Calculated properties

When Ag2 Ge1 Hg1 S2 Te2 (C2, No. 5) is calculated with r2SCAN+rVV10, the theoretical smallest direct band-gap energy E_g,dir is 0.43 eV. We ran G0W0 with the Bethe-Salpeter equation (from r2SCAN) on Lu1 O4 Ta1 (P2/c, No. 13) (remark: estimated for the indirect exciton, with the direct one at 5.65 eV) and found that its theoretical optical band gap (G0W0-BSE) is 5.47 eV.